Relaxed structures from a DFT study of an O vacancy near the interface of Al2O3 on In0.5Ga0.5As(110)

They can include metastable forms and reference structures, such as a clean host or a free molecule. Learned potentials proposed many of the starting structures, and made any amorphous part.

A periodic cell (Al60As54Ga30H4In24O89, charge -1, net moment 1 μB), relaxed in HSE06:
261
Lattice="11.849 0 0 0 12.4576 0 0.4713 -0.3127 30.4117" pbc="T T T"
As 7.604 8.06 0.086
As 1.665 4.046 0.154
As 1.637 8.143 0.189
As 1.643 12.342 0.321
Ga 9.188 6.149 0.354
As 7.776 3.996 0.497
Ga 3.113 6.1 0.487
Ga 9.051 1.83 0.643
Ga 9.024 9.935 0.683
Ga 2.749 10.208 0.847
As 7.786 12.162 0.837
Ga 2.751 2.005 0.891
H 8.6 12.18 2.116
In 6.2 8.065 2.323
In 0.245 4.05 2.37
In 0.28 8.097 2.433
In 6.104 4.032 2.516
As 10.455 6.084 2.509
In 0.189 12.276 2.502
As 10.508 1.945 2.616
As 4.457 1.994 2.646
As 4.489 6.083 2.564
As 4.491 10.109 2.576
As 10.498 10.15 2.637
In 5.868 12.287 2.672
As 7.665 8.154 4.538
Ga 9.034 1.938 4.632
As 1.74 4.028 4.575
As 7.689 4.023 4.615
Ga 3.17 6.076 4.64
Ga 9.079 6.103 4.583
As 1.771 8.129 4.606
Ga 9.025 10.228 4.631
As 1.765 12.293 4.622
Ga 3.087 1.951 4.711
Ga 3.128 10.201 4.655
As 7.628 12.318 4.654
In 6.101 8.162 6.646
As 10.409 1.942 6.708
In 0.149 4.03 6.654
In 6.105 4.022 6.703
As 4.503 6.089 6.721
As 10.4 6.098 6.699
In 0.145 8.171 6.653
As 4.508 10.244 6.708
As 10.4 10.255 6.695
In 0.156 12.324 6.682
As 4.487 1.957 6.763
In 6.083 12.337 6.761
As 1.729 8.195 8.747
Ga 3.111 10.265 8.746
Ga 3.098 1.978 8.818
Ga 9.057 1.966 8.795
As 1.72 4.045 8.77
As 7.683 4.035 8.803
Ga 3.101 6.118 8.756
Ga 9.051 6.116 8.786
As 7.681 8.188 8.752
Ga 9.042 10.272 8.762
As 1.74 12.346 8.776
As 7.68 12.353 8.831
As 4.486 6.124 10.808
In 6.082 8.194 10.828
In 12.001 8.216 10.84
As 4.508 10.283 10.784
As 10.391 10.29 10.834
In 6.062 -0.071 10.896
In 12.003 -0.093 10.86
As 4.46 1.988 10.907
As 10.401 1.985 10.892
In 6.078 4.049 10.876
In 12.008 4.051 10.879
As 10.409 6.129 10.882
Ga 8.938 10.331 12.839
As 1.773 -0.11 12.932
Ga 3.136 6.149 12.864
Ga 9.021 6.149 12.95
As 1.775 8.232 12.894
As 7.632 8.207 12.943
Ga 3.181 10.299 12.851
As 7.607 -0.034 13.005
Ga 3.132 1.982 13.016
Ga 9.008 2.008 12.962
As 1.778 4.071 12.954
As 7.627 4.087 12.997
In 11.873 -0.118 14.877
In 11.962 8.317 14.922
As 10.287 10.285 14.855
As 4.603 10.385 14.866
As 10.477 2.044 14.979
In 12.055 4.103 15.04
As 4.403 6.157 14.98
As 10.442 6.17 15.004
In 6.027 8.209 15.035
In 6.026 4.079 15.103
As 4.471 1.999 15.158
In 6.249 -0.006 15.293
Ga 2.63 6.47 16.687
Ga 3.045 10.324 16.728
As 1.644 -0.07 16.92
Ga 8.934 10.286 16.919
Ga 2.815 2.063 17.028
As 7.916 3.861 16.978
Ga 9.017 6.053 17.023
As 1.394 8.507 17.126
As 7.578 8.093 17.179
Ga 9.585 1.802 17.295
As 1.494 4.282 17.33
As 7.818 -0.001 17.426
H 3.999 10.438 17.991
H 7.124 3.993 18.263
O 3.584 6.666 18.335
O 10.322 10.012 18.296
O 10.787 2.851 18.466
O 3.388 1.487 18.917
O 9.95 5.575 18.875
O 10.47 0.513 19.026
Al 11.309 4.462 19.109
O 4.964 4.099 19.155
Al 10.965 11.37 19.214
Al 2.088 0.173 19.293
Al 3.776 5.318 19.419
Al 3.845 7.879 19.58
Al 7.027 8.467 19.63
O 5.153 9.049 19.577
Al 9.722 9.135 19.733
O 8.028 9.9 19.693
O 0.775 11.216 19.733
O 8.749 7.691 19.894
Al 11.149 1.851 19.964
Al 4.004 2.721 20.01
O 6.249 11.603 20.064
O 2.756 4.124 20.245
O 3.182 11.297 20.237
O 1.089 1.399 20.273
Al 8.985 6.059 20.28
O 2.277 8.392 20.346
Al 4.842 10.639 20.318
O 5.921 2.335 20.422
Al 6.22 4.052 20.415
O 0.692 5.744 20.427
O 4.499 6.537 20.535
Al 1.864 10.132 20.528
O 7.329 5.417 20.551
O 11.275 8.579 20.664
Al 6.292 0.709 20.765
O 10.91 3.644 20.751
O 10.05 10.768 20.762
Al 8.072 11.227 20.771
Al 0.765 7.43 20.925
O 8.023 0.557 21.113
O 6.674 7.977 21.402
Al 1.637 4.66 21.506
Al 5.911 6.355 21.622
O 10.644 1.226 21.679
O 3.522 2.197 21.694
Al 1.83 1.839 21.8
O 5.416 4.538 21.926
O 9.807 5.963 21.901
Al 11.163 9.972 21.975
O 5.2 0.451 22.063
O 1.174 9.986 22.145
O 4.961 10.213 22.087
Al 8.99 1.443 22.233
Al 10.2 4.232 22.275
O 7.736 10.523 22.4
O 1.1 3.249 22.522
O 8.73 3.171 22.626
Al 6.437 9.293 22.556
O 2.591 5.477 22.735
O 0.543 7.107 22.732
O 1.394 0.545 22.954
Al 4.799 2.008 23.013
Al 11.447 0.462 23.052
Al 10.609 7.167 23.058
O 5.17 6.617 23.189
O 10.411 8.904 23.189
Al 4.726 11.635 23.212
O 11.017 11.279 23.271
Al 4.285 5.064 23.35
O 8.928 0.472 23.708
Al 1.951 9.699 23.71
O 11.109 4.437 23.761
O 2.861 8.209 23.831
O 6.422 1.991 23.89
Al 1.93 6.649 23.953
Al 7.922 11.438 23.964
O 4.064 0.757 24.149
Al 7.573 3.315 24.136
O 4.257 3.457 24.064
O 3.206 10.915 24.113
O 6.116 8.755 24.18
O 6.217 11.711 24.159
Al 0.442 3.052 24.323
O 11.166 1.605 24.356
Al 4.496 7.681 24.408
Al 2.323 0.639 24.474
Al 10.695 10.092 24.587
O 6.934 4.778 24.681
O 10.094 6.734 24.675
O 2.045 2.302 24.942
O 3.553 6.064 24.916
O 0.676 9.754 24.887
O 8.846 10.317 24.934
Al 9.5 1.303 25.223
Al 5.933 0.659 25.285
Al 11.204 5.373 25.344
O 8.806 2.931 25.365
O 0.873 6.438 25.429
Al 3.657 2.862 25.607
O 7.669 0.459 25.926
O 12.074 3.881 25.887
Al 6.534 8.529 25.902
Al 3.326 11.097 25.941
O 2.047 -0.141 26.01
O 7.506 7.042 26.109
O 4.796 8.21 26.117
Al 9.258 7.069 26.218
O 4.964 1.84 26.334
Al 6.828 5.338 26.312
O 10.76 10.429 26.341
O 4.931 11.549 26.284
Al 3.727 5.666 26.655
Al 0.651 10.049 26.729
O 2.937 4.045 26.764
O 2.524 9.792 26.785
Al 8.966 10.161 26.757
O 10.068 1.353 26.862
O 10.185 5.715 26.86
O 7.111 9.863 26.891
O 5.325 5.475 27.043
Al 8.96 3.097 27.16
Al 1.119 6.876 27.196
O 9.457 8.467 27.249
Al 1.263 3.742 27.324
O 2.856 7.027 27.432
O 7.69 4.33 27.513
O 12.18 8.414 27.527
Al 3.701 8.624 27.49
Al 7.902 0.365 27.688
Al 5.745 10.777 27.669
Al 1.75 0.378 27.788
O 0.929 2.011 27.809
O 0.49 11.545 27.922
O 0.688 5.334 28.013
O 9.039 11.495 27.972
Al 4.936 1.238 28.078
O 3.375 0.566 28.247
Al 11.062 1.87 28.2
O 8.022 2.004 28.232
O 10.405 3.503 28.216
O 6.265 -0.088 28.284
O 4.719 9.629 28.444
Al 10.777 5.257 28.547
Al 10.704 8.369 28.589
Al 10.708 11.552 28.741
Al 6.945 3.304 28.886
O 5.408 2.588 29.016
O 10.678 0.749 29.486
O 10.628 9.925 29.465
H 4.651 5.806 29.74

A periodic cell (Al60As54Ga30H4In24O89, charge -2), relaxed in HSE06:
261
Lattice="11.849 0 0 0 12.4576 0 0.4713 -0.3127 30.4117" pbc="T T T"
As 7.629 7.911 0.077
As 1.671 3.828 0.242
As 1.752 7.839 0.332
As 1.612 12.12 0.337
Ga 9.165 5.919 0.357
As 7.77 3.801 0.535
Ga 9.09 1.678 0.584
Ga 3.225 5.753 0.56
Ga 9.003 9.866 0.558
Ga 2.787 10.053 0.831
As 7.776 12.048 0.837
Ga 2.725 1.764 0.939
H 8.576 12.04 2.123
In 6.255 7.88 2.301
In 0.24 3.868 2.435
In 6.111 3.801 2.535
As 10.406 5.868 2.546
In 0.178 7.897 2.462
In 0.185 12.08 2.534
As 10.507 1.757 2.612
As 4.548 5.892 2.632
As 4.492 9.894 2.59
As 10.457 9.989 2.58
As 4.443 1.785 2.684
In 5.863 12.09 2.666
Ga 9.036 1.753 4.63
As 7.69 3.835 4.641
As 1.74 3.856 4.625
Ga 9.07 5.924 4.622
As 1.754 7.957 4.588
As 7.66 7.981 4.559
Ga 9.025 10.05 4.61
Ga 3.079 1.773 4.742
Ga 3.166 5.904 4.663
Ga 3.115 10.03 4.668
As 1.755 12.12 4.657
As 7.62 12.134 4.659
In 0.14 8.011 6.648
As 10.4 1.776 6.726
In 0.136 3.869 6.687
In 6.1 3.858 6.717
As 4.499 5.932 6.743
As 10.392 5.941 6.733
In 6.096 8.007 6.662
As 4.493 10.083 6.734
As 10.389 10.092 6.692
In 0.146 12.158 6.713
As 4.481 1.793 6.79
In 6.079 12.173 6.766
As 1.723 8.05 8.745
Ga 3.082 1.832 8.835
Ga 9.05 1.818 8.816
As 1.708 3.9 8.798
As 7.677 3.89 8.819
Ga 3.094 5.971 8.773
Ga 9.043 5.975 8.81
As 7.67 8.048 8.774
Ga 3.102 10.121 8.786
Ga 9.037 10.127 8.765
As 1.728 12.199 8.808
As 7.669 12.206 8.844
As 4.487 5.998 10.816
In 11.989 8.089 10.828
As 4.488 10.155 10.845
As 10.379 10.165 10.844
As 10.384 1.847 10.928
As 4.442 1.858 10.915
In 6.063 3.909 10.881
In 11.989 3.92 10.903
As 10.393 6.002 10.901
In 6.074 8.076 10.853
In 11.998 12.234 10.898
In 6.046 12.258 10.904
Ga 3.14 6.04 12.87
Ga 8.971 6.016 12.944
As 1.765 8.118 12.879
Ga 3.172 10.186 12.936
Ga 8.924 10.238 12.853
Ga 3.125 1.887 13.027
Ga 8.995 1.877 13.013
As 1.768 3.973 12.966
As 7.601 3.951 13.002
As 7.622 8.106 12.965
As 1.777 12.244 12.967
As 7.563 12.302 13.028
In 11.835 8.151 14.794
As 10.293 10.223 14.851
In 11.917 12.253 14.945
As 10.494 1.943 15.021
As 10.35 6.026 14.987
As 4.414 6.086 14.979
As 4.537 10.249 15.024
As 4.485 1.934 15.149
In 6.043 4.012 15.136
In 12.045 4.023 15.056
In 6.055 8.127 15.087
In 6.21 -0.097 15.332
Ga 2.606 6.37 16.658
Ga 2.794 9.992 16.747
Ga 8.96 10.306 16.927
As 1.746 -0.171 16.965
Ga 2.864 2.036 17.028
As 7.936 3.838 17.009
Ga 8.997 6.056 17.078
As 1.116 8.238 17.052
As 7.601 8.12 17.231
As 1.509 4.211 17.311
As 7.815 -0.015 17.415
Ga 9.629 1.786 17.361
H 3.519 9.579 18.189
H 7.119 3.902 18.279
O 3.59 6.763 18.252
O 10.345 10.134 18.319
O 10.803 2.964 18.475
O 3.43 1.587 18.927
O 9.945 5.668 18.875
O 10.503 0.63 18.988
O 5.022 4.245 19.132
Al 11.321 4.578 19.145
Al 10.994 11.484 19.248
Al 2.127 0.265 19.323
Al 3.872 5.505 19.418
Al 3.864 8.124 19.368
O 5.273 9.219 19.566
Al 7.064 8.61 19.695
Al 9.746 9.269 19.765
O 8.073 10.039 19.772
O 0.807 11.346 19.774
O 8.781 7.818 19.896
Al 11.169 1.973 19.97
Al 4.046 2.875 19.983
O 6.304 11.746 20.102
O 2.805 4.292 20.171
O 3.241 11.374 20.19
O 1.122 1.529 20.254
O 0.656 5.818 20.304
Al 9.008 6.19 20.298
O 2.262 8.499 20.254
O 5.966 2.475 20.429
Al 6.258 4.197 20.416
O 4.573 6.793 20.428
Al 4.919 10.76 20.364
O 7.359 5.558 20.549
Al 1.901 10.227 20.531
O 11.289 8.729 20.64
Al 6.332 0.849 20.802
O 10.888 3.735 20.76
Al 0.752 7.534 20.802
O 10.098 10.914 20.805
Al 8.119 11.348 20.886
O 8.059 0.691 21.164
Al 1.669 4.81 21.425
O 6.734 8.139 21.467
Al 5.903 6.541 21.602
O 10.681 1.304 21.663
O 3.565 2.378 21.674
Al 1.879 2 21.769
O 5.389 4.721 21.863
O 9.838 6.079 21.899
O 5.172 0.58 22.04
Al 11.199 10.078 22.018
O 1.205 10.113 22.148
O 4.991 10.321 22.099
Al 9.047 1.545 22.284
Al 10.19 4.348 22.279
O 1.145 3.418 22.459
O 7.784 10.709 22.521
O 2.643 5.636 22.615
O 0.562 7.213 22.57
Al 6.5 9.467 22.635
O 8.755 3.263 22.666
O 1.482 0.677 22.9
Al 11.543 0.555 23.005
Al 4.828 2.143 23.015
Al 10.682 7.256 23.104
O 5.19 6.735 23.192
O 10.489 9.005 23.249
Al 4.702 11.749 23.178
Al 4.277 5.202 23.31
O 11.073 11.4 23.316
O 11.101 4.509 23.742
Al 1.947 9.816 23.727
O 9.022 0.65 23.803
O 2.856 8.335 23.774
O 6.441 2.079 23.89
Al 1.908 6.759 23.853
O 4.088 0.882 24.146
O 4.311 3.607 24.054
O 3.21 11.035 24.091
O 6.149 11.786 24.14
Al 7.638 3.344 24.201
O 6.097 8.861 24.214
Al 7.898 11.698 24.211
O 11.338 1.75 24.281
Al 0.518 3.255 24.277
Al 4.462 7.791 24.387
Al 2.346 0.829 24.456
O 10.022 6.789 24.662
Al 10.717 10.223 24.659
O 7.022 4.802 24.772
O 2.102 2.498 24.879
O 3.503 6.196 24.868
O 0.695 9.911 24.934
O 8.892 10.464 24.992
O 0.804 6.44 25.121
Al 9.817 1.494 25.205
Al 5.801 0.708 25.293
Al 11.226 5.478 25.329
O 8.919 2.997 25.433
Al 3.685 3.07 25.619
O 7.522 0.378 25.856
O 12.035 3.951 25.894
Al 6.486 8.588 25.922
Al 3.316 11.231 25.901
O 2.089 0.041 25.982
O 7.431 7.102 26.142
O 4.748 8.273 26.114
Al 9.192 7.057 26.197
O 4.904 1.951 26.348
Al 6.715 5.432 26.345
O 4.905 11.681 26.309
O 10.781 10.473 26.476
Al 3.551 5.843 26.626
O 10.269 1.074 26.79
O 2.868 4.174 26.767
O 10.035 5.61 26.817
O 2.572 9.93 26.763
Al 0.712 10.105 26.788
Al 8.937 10.179 26.785
O 5.161 5.523 26.939
O 7.076 9.912 26.9
Al 8.949 3.5 27.154
O 9.458 8.472 27.184
Al 1.21 3.837 27.32
Al 3.694 8.735 27.477
Al 7.894 0.455 27.579
O 7.573 4.51 27.622
O 2.838 7.157 27.616
Al 1.753 0.504 27.74
O 0.495 8.596 27.719
Al 5.744 10.88 27.677
O 0.912 2.102 27.815
O 0.565 11.635 27.918
O 8.082 2.134 28.02
O 8.938 11.537 27.959
Al 4.904 1.31 28.083
Al 11.018 1.89 28.135
O 10.419 3.538 28.169
O 0.73 5.346 28.181
O 6.268 0.023 28.279
O 3.343 0.652 28.333
Al 1.215 7.102 28.438
Al 10.729 8.362 28.516
O 4.716 9.723 28.455
Al 10.682 11.572 28.524
Al 10.782 5.41 28.557
Al 6.968 3.295 28.888
O 5.423 2.628 29.031
O 10.64 0.747 29.426
O 10.543 9.961 29.367
H 4.726 5.545 29.794
